| Crystal | Space group | Case | Theory | Remark | Result |
|---|---|---|---|---|---|
| ordered InI0.5Br0.5 | C2/m, #12 | - | r2SCAN | - | ion-clamped dielectric constant 7.49; lowest optical phonon frequency ω_opt(Γ) 19 cm^-1; highest zone-centre vibrational frequency including the LO shift 123 cm^-1; average frequency of the IR-active modes 37 cm^-1 |
| testibiopalladite (PdSbTe) | - | - | PBEsol with the coupling to phonons | - | Sommerfeld constant γ 4.00 mJ/(mol K²) |
| ScTaC2 | C2/m | - | r2SCAN | - | cell volume per atom 11.6 Å³/atom |
| BaPbHf2S6 | Pmn21 | - | HSE06 | - | computed lowest direct bandgap 2.02 eV; bandgap calculated with spin–orbit coupling (SOC) 1.81 eV |
| Li2MgSnTe4 | I-42m, #121 | - | r²SCAN+rVV10 | - | density ρ 4.31 g cm⁻³; decomposition energy ΔEd (compound minus competing phases) 19 meV per atom; cohesive energy Ec 3.08 eV per atom |
| CaIn6N | Pmmn, #59 | - | a learned potential, which relaxed it where DFT didn't | - | equilibrium volume predicted by a machine-learned interatomic potential 22.84 Å³/atom; ΔEf (MLIP-only relaxation) -0.199 eV per atom; energy above hull after MLIP-only relaxation 50 meV per atom |
| BiTeI (bismuth telluroiodide) | P-3m1, #164 | - | vdW-DF-cx | - | magnetization M 0.00 μB per atom |
| Zn2GaPS2 | Imm2, #44 | - | r²SCAN+rVV10 | - | cell volume per atom 19.7 Å³/atom |
| Cu3TiS4 | P-43m, #215 | - | r²SCAN+rVV10 | the magnetic order is undecided | magnetization M 0.10 μB per atom |
| InSnCl3 | Cmc21, #36 | - | r²SCAN+rVV10 | - | magnetization M 0.00 μB per atom |
| Zn5TeSe4 | I-4m2 | temperature: 600, bands: hse06, doping: 19 | Boltzmann transport at a constant relaxation time (r²SCAN's bands fitted to HSE06's, with spin-orbit coupling) | - | Seebeck coefficient at 600 K and a hole concentration of 10¹⁹ cm⁻³ in the constant relaxation time approximation 378 uV/K; transport effective mass at a hole density of 10¹⁹ cm⁻³ and 600 K 0.79 m₀; Fermi surface complexity factor at a hole concentration of 10¹⁹ cm⁻³ and 600 K 1.3; p-type PF_max (600 K, τ = 10 fs) 34.4 μW/(cm K²); p-type PF_max (best axis, 600 K, τ = 10 fs) 50.2 μW/(cm K²); thermoelectric power factor (PF) anisotropy ratio, best/worst axis, with hole doping optimised for the best axis (T = 600 K) 18.7 |
| ScTiBe2Ge2 | P63/mmc, #194 | - | linear response in PBEsol | - | dimensionless e-ph coupling constant 0.31 |